Calculated properties

DFT-LDA gives ordered In0.2Al0.8P0.6As0.4 (No. 119) a mean electron effective mass of 0.37 m_e.